3C-SiC was studied in PBEsol, where its highest zone-center phonon frequency of the computed cell equals 812.5 cm^-1.
Within PBEsol, HfSi3O8 [Immm, orthorhombic] is found to have a highest zone-center phonon frequency of the computed cell of 935.6 cm^-1.
Within PW91, a freestanding sheet of Al2Cl5F is found to have a highest zone-center phonon frequency of the computed cell of 531.8 cm^-1.
Al2AgCuS2Se2 [P1, triclinic] was studied in PBE, where its highest zone-center phonon frequency of the computed cell equals 411.8 cm^-1, its formation energy referenced to the Cc phases of CuAlSSe and AgAlSSe equals 10.66 meV atom⁻¹ and its orientationally averaged effective hole mass (harmonic average) equals 0.543 m₀.
ordered AgGaSe1.5S0.5 [C2, monoclinic] was studied in MACE-MPA-0 (machine-learned potential), where its highest zone-center phonon frequency of the computed cell equals 298.2 cm^-1 and its formation energy referenced to the I-42d phases of AgGaS2 and AgGaSe2 equals 5.718 meV atom⁻¹.
ordered Al0.75Ga0.25P [P-43m, cubic] was studied in PBE, where its highest zone-center phonon frequency of the computed cell equals 425.1 cm^-1 and its formation energy referenced to the F-43m phases of AlP and GaP equals 2.252 meV atom⁻¹.
Within PET-OMat-S (machine-learned potential), Y2ScGaAl2N6 [C2] is found to have a highest zone-center phonon frequency of the computed cell of 664.4 cm^-1.
ordered Cs0.75K0.25NaSe [P-43m, cubic] was studied in PET-OMAD-S (machine-learned potential), where its highest zone-center phonon frequency of the computed cell equals 145.2 cm^-1.
Within PBEsol, Al3GaInB3N8 [Pm, monoclinic] is found to have a highest zone-center phonon frequency of the computed cell of 1088 cm^-1 and an orientationally averaged effective hole mass (harmonic average) of 0.709 m₀.
Within MACE-MPA-0 (machine-learned potential), ZrHfLaNaO6 [I-4, tetragonal] is found to have a highest zone-center phonon frequency of the computed cell of 768.8 cm^-1.
ordered Cs0.5K0.5AgO [Immm, orthorhombic] was studied in LDA, where its highest zone-center phonon frequency of the computed cell equals 533.6 cm^-1 and its formation energy referenced to the I4/mmm phases of CsAgO and KAgO equals 24.12 meV atom⁻¹.
ordered Mg2Sn0.5Ge0.5O2Se2 [Cm, monoclinic] was studied in SevenNet-l3i5 (machine-learned potential), where its highest zone-center phonon frequency of the computed cell equals 739.9 cm^-1.
PbSnBa4O8 [Cmmm, orthorhombic] was studied in PBE, where its highest zone-center phonon frequency of the computed cell equals 635.8 cm^-1.
Within rev-vdW-DF2, WSeS [Cm, monoclinic] is found to have a highest zone-center phonon frequency of the computed cell of 406.7 cm^-1 and a formation energy referenced to the R3m phases of WS2 and WSe2 of -1.972 meV atom⁻¹.
B1 LiCl was studied in revPBE+D3(BJ), where its highest zone-center phonon frequency of the computed cell equals 281.2 cm^-1.
Within PBE, Hf6SnSiO16 [C2/m] is found to have a highest zone-center phonon frequency of the computed cell of 801.5 cm^-1, a formation energy referenced to the C2/m phases of Hf3SiO8 and Hf3SnO8 of 20.64 meV atom⁻¹ and an orientationally averaged effective hole mass (harmonic average) of 2.461 m₀.
Within PET-OMAD-S (machine-learned potential), a freestanding sheet of GeS (remark: doubtful: it relaxed to a cell whose proportions differ from the given one's by over 8%) is found to have a highest zone-center phonon frequency of the computed cell of 332.1 cm^-1.
Within MACE-MPA-0 (machine-learned potential), Cs3CuAu2Zr3N6 [C222] is found to have a highest zone-center phonon frequency of the computed cell of 500.7 cm^-1.
Within PET-OMAD-S (machine-learned potential), Nb2Ti2CN3 [I4/mmm, tetragonal] is found to have a highest zone-center phonon frequency of the computed cell of 749.9 cm^-1 and a formation energy referenced to the P4/mmm phases of TiNbN2 and TiNbC2 of -19.84 meV atom⁻¹.
RuTeSe [P213, cubic] was studied in PET-OMat-S (machine-learned potential), where its highest zone-center phonon frequency of the computed cell equals 240.9 cm^-1 and its formation energy referenced to the Pa-3 phases of RuTe2 and RuSe2 equals 7.251 meV atom⁻¹.
Within PBEsol, Y2Ge2O7 [C2/m, monoclinic] is found to have a highest zone-center phonon frequency of the computed cell of 933.3 cm^-1.
Ga3As2PO12 [C2] was studied in r2SCAN, where its highest zone-center phonon frequency of the computed cell equals 1148 cm^-1 and its formation energy referenced to the P3121 phases of GaPO4 and GaAsO4 equals 1.101 meV atom⁻¹.
Within r2SCAN, ordered ScAs0.75P0.25 [Pm-3m, cubic] is found to have a highest zone-center phonon frequency of the computed cell of 263.4 cm^-1 and a formation energy referenced to the Fm-3m phases of ScAs and ScP of 8.027 meV atom⁻¹.
Ag3Tl [Fm-3m, cubic] was studied in PBEsol, where its highest zone-center phonon frequency of the computed cell equals 125.6 cm^-1.